First-principles data

Compound  Space group  Case  observed  Theory  Remark  Result
Cu2HgSnS4  I-42m  +1.5% biaxial strain in the (001) plane  -  MACE-MPA-0 (machine-learned potential)  -  volume 22.1 Å³ per atom
CsNaMg2Sb2  P4mm  -  -  PET-OMat-S (machine-learned potential)  without LO-TO splitting  highest zone-center phonon frequency 257 cm⁻¹
Zr5Cr  Cmmm  -  -  PET-OMat-S (machine-learned potential)  doubtful: it relaxed to a cell whose proportions differ from the given one's by over 8%  lowest optical phonon at the zone centre (negative if imaginary) -66.72 cm⁻¹
SrSc2O4  Ama2  -  -  PBEsol  -  volume 16.7 Å³ per atom
SrO2  C2/c  -  SrO2 (tetragonal, I4/mmm): formation enthalpy -633.5 kJ/mol (298 K)  r2SCAN  -  formation energy -2.09 eV per atom
AuIrTe2  R-3m  -  -  vdW-DF3-opt1  doubtful: it includes the strain energy of another functional's geometry  formation energy -0.04 eV per atom
CaZnSn  C2/m  -  -  WC  -  density of states within about 0.2 eV of the Fermi level 0.367 states/eV per atom
Mg4GeSe5  I4/m  +1% biaxial strain in the (001) plane  -  r2SCAN  -  volume 21.3 Å³ per atom
SrAsH  P21/m  +1.6% biaxial strain in the (010) plane, other dimensions held  -  PBEsol  -  lowest optical phonon at the zone centre (negative if imaginary) 59.29 cm⁻¹
Ce2Mn2SiGe  P4mm  -  -  PET-OMat-S (machine-learned potential)  -  highest zone-centre vibration of the computed cell 342.2 cm⁻¹; energy of mixing from CeMnSi and CeMnGe in the P4/nmm structure 3.44 meV/atom
PbNbO3  Pm-3m  -  -  AM05  without LO-TO splitting  highest zone-center phonon frequency 540 cm⁻¹
HgZn3STe3  Amm2  -  -  HSE06  -  volume 28.1 Å³ per atom
CrW2  C2/m  on the lattice of VW2  -  r2SCAN  -  lowest optical phonon at the zone centre (negative if imaginary) 118.2 cm⁻¹
ZrVSn  P4/nmm  -  -  optB88-vdW  -  volume 19.6 Å³ per atom
Sr4N2HI  R-3m  -  -  PBEsol  -  mean electron effective mass 0.70 electron masses
GaAlNP  P3m1  -1.5% uniaxial strain along [11-20]  -  optB88-vdW  -  energy relative to the unstrained cell 1.674 meV/atom; uniaxial stress, positive in tension -2.392 GPa
W2RhCo  I4/mmm  -  -  MACE-MPA-0 (machine-learned potential)  -  bulk modulus 302 GPa
Sc3AlO  Pmmm  -  -  MACE-MPA-0 (machine-learned potential)  -  shear modulus (Hill average) 45.27 GPa; Young's modulus (Hill average) 115.9 GPa; Poisson's ratio (Hill average) 0.281; longitudinal speed of sound in a polycrystal 6.581 km/s; transverse speed of sound in a polycrystal 3.634 km/s; elastic Debye temperature 466.7 K
Cs2CdSeS  Ima2  -  -  PBEsol  -  longitudinal speed of sound in a polycrystal 2.534 km/s; transverse speed of sound in a polycrystal 1.205 km/s; elastic Debye temperature 122.7 K
BaNi2Sn2O7  I4/mmm  -  -  rigid-ion Morse (force field)  not the ground state  elastic constant C44 90.83 GPa; Poisson's ratio (Hill average) 0.262; longitudinal speed of sound in a polycrystal 6.381 km/s; transverse speed of sound in a polycrystal 3.627 km/s; elastic Debye temperature 521.6 K
MgIr2Ga  Fm-3m  -  -  HSE12  -  volume 13.9 Å³ per atom
VNiPt2  P4/mmm  -  -  WC  -  calculated band gap 0.00 eV
Ca3SeC3  P-6m2  -0.75% uniaxial strain along [0001]  -  HSE06  -  volume 18.9 Å³ per atom
CaNiPN  P4/nmm  -  -  PBEsol  -  calculated band gap 0.00 eV